DFT results

formula, symmetry, case, theory, remark, result
ordered BeMgSe1.5Te0.5, R3m, -, PET-MAD-S 1.6 (machine-learned potential), -, C44 15.99 GPa; Poisson's ratio (Hill) 0.300
ZrCuAl, P-6m2, -, DFT (r2SCAN), -, formation energy per atom -0.43 eV per atom
Lu2S3, Pnma, -, PBEsol+D3(BJ), doubtful: it includes the strain energy of another functional's geometry, formation energy per atom -2.18 eV per atom
Al3PAs2, P3m1, at 3 GPa, DFT-PBEsol, -, "lowest optical phonon frequency at Γ (imaginary shown as negative) 60.92 cm⁻¹; direction-averaged lattice contribution to the thermal conductivity at 300 K 44.35 W m⁻¹ K⁻¹; phonon thermal conductivity κph in the plane normal to c at 300 K 47.83 W m⁻¹ K⁻¹; c-axis phonon thermal conductivity κph at T = 300 K 37.39 W m⁻¹ K⁻¹; mean phonon thermal conductivity κph at 300 K, excluding phonon-isotope scattering 44.35 W m⁻¹ K⁻¹"